Computed values

| Crystal | Symmetry | Case | Functional | Remark | Result |
|---|---|---|---|---|---|
| monoclinic HfO2 | P21/c | F on O's site next to a vacancy of O, on the O site with 3 Hf neighbours at a mean 2.08 Å and the O site with 3 Hf neighbours at a mean 2.08 Å, net spin 1 μB at charge +2 and 0 μB at charge +1, in a metastable form at charge +1 | HISS | the pair isn't bound at some charges; such values missed their lab check | emission width at 0 K (electron capture at charge +2) 0.48 eV |
| a-SiO2 (4.1 OH/nm²) | - | (dimethylamino)dimethyl(octyl)silane adsorbed, 2.90 nm² cell | rev-vdW-DF2//r2SCAN+rVV10 | not checked against measurements; crowded by its periodic images; one patch of a glass that a learned potential made; the slab has a lower form | molecular adsorption energy (negative if bound) -1.29 eV |
| stack of h-BN on monolayer WSe2 | - | interface 1 | HISS | the same calculation in HSE06 missed its lab check | valence band offset (VBM of monolayer WSe2 less that of h-BN) 1.84 eV; conduction band offset (CBM of h-BN less that of monolayer WSe2) 2.59 eV |
| wurtzite aluminum nitride | P6_3mc | V_{Al}-O_{N} associate, charge -2, atom: N with 3 Al at 1.78 to 1.80 Å, 2.1 Å from the defect | DFT-r2SCAN | - | Bader charge of N (ground state) -2.32 e; change in the Bader charge of N (from the perfect crystal) 0.08 e |
| Si2Cl6/Ru(0001), clean surface | - | coverage 0.99 per nm², intact | r2SCAN+rVV10 | at best metastable, as a reacted form is lower in r2SCAN+rVV10 | deformation energy of the surface 0.07 eV; deformation energy of the adsorbate 0.15 eV; interaction energy of the deformed adsorbate and surface -1.13 eV; nonlocal dispersion term of the adsorption energy -0.79 eV |
| the reaction Ir(C2H4)2Cp(g) + 18 HCOOH(g) → Ir(s) + 27 CO(g) + 31/2 H2(g) + 9 H2O(g) | - | - | r2SCAN+rVV10//rev-vdW-DF2 | this method missed its lab check, putting depositions too far uphill | electronic reaction energy 30.40 eV; reaction free energy with each gas at 1 bar (200 °C) 3.91 eV; reaction free energy with each gas at 1 bar (300 °C) -0.64 eV; reaction free energy with each gas at 1 bar (400 °C) -5.22 eV |
| amorphous indium gallium zinc oxide with an atomic ratio of In:Ga:Zn = 10:1:1 | - | O atom (bonded to 3 In at 2.07 to 2.10 Å), defect-free, quenched sample 2 | LAK on r2SCAN geometries | such values missed their lab check; a learned potential made the glass | quadrupole coupling C_Q of ¹⁷O 4.81 MHz |
| reaction MoH2Cp2* → MoH2(cyclo[CCHCHCHCH])(Cp)* + H* on Si-terminated hexagonal MoSi2(10-11) | - | - | rev-vdW-DF2 | this method missed its lab check | activation barrier from the adsorbed reactant 0.87 eV; energy of the transition state relative to the gas-phase reactant -0.37 eV |
| indium zinc oxide (amorphous, 5 In per 1 Zn) | - | O atom (neighbours Zn at 1.99 Å (which has 4 O), In at 2.04 Å (4 O), In at 2.19 Å (6 O), In at 2.35 Å (6 O); 3.23 Å from the defect) at an O vacancy holding one H (charge +1; as H on metal; the missing O was bonded to 3 In and 1 Zn; nearest metals In at 2.0 Å, Zn at 2.5 Å, In at 2.6 Å, In at 2.8 Å and In at 3.0 Å) | r2SCAN ΔSCF | not checked against measurements; a learned potential made the glass; without the cell's charged background, about 0.2 eV higher per unit of positive charge | core-level O 1s binding-energy shift (relative to its element's mean in the defect-free film) 0.71 eV |
| anatase TiO2:Y,H (1 Y replacing Ti, 1 interstitial H, 8-formula-unit cell) | - | lowest arrangement found, stress-free, space group P1, the ideal anatase cell's axes a ≤ b | r2SCAN+rVV10 | this method missed its lab check; the cell is polar, so this may be a frozen ferroelectric's response | soft-mode frequency along a 265 cm-1; soft-mode frequency along b 50 cm-1; soft-mode frequency along c 274 cm-1; soft-mode share of the ionic permittivity along a 0.17; soft-mode share of the ionic permittivity along b 0.40; soft-mode share of the ionic permittivity along c 0.15 |
| gas-phase dissociative electron attachment e⁻ + TeMe(vinyl) → TeMe⁻ + C2H3 | - | - | CCSD(T)//ωB97X-D3(BJ) | not checked against measurements | thermochemical threshold energy at 0 K 0.95 eV |
| SiH3CH3(ads) → CH3(ads) + SiH3(ads) on ScSi(010) (Sc/Si termination, cell axes c < a < b) | - | - | harmonic transition-state theory on rev-vdW-DF2 | this method missed its lab check on barriers | log10 of the forward rate constant in s⁻¹ (200 °C) 7.2; log10 of the forward rate constant in s⁻¹ (300 °C) 8.3; log10 of the forward rate constant in s⁻¹ (400 °C) 9.0; log10 of the reaction probability per collision from the gas (300 °C) 0.0 |